First-principles data

DFT-r2SCAN gives Mn2Si (Pnma) a closest Mn–Si contact distance of 2.39 angstrom.